First-principles data

[LAK on r2SCAN geometries] a-InGaZnO4, In atom (bonded to 5 O; 3.04 Å from the defect) at interstitial H (charge -1; as a hydroxyl; nearest metals Ga at 2.5 Å, Zn at 2.7 Å, In at 3.0 Å, In at 3.2 Å and Zn at 3.6 Å) (remark: such values missed their lab check, which had only other elements; a learned potential made the glass; metals trap two of the electrons, and in HSE06 such forms are almost never as stable as charge +1; includes a lasting rearrangement of the glass): ¹¹⁵In quadrupole coupling C_Q (eQV_zz/h) = -352 MHz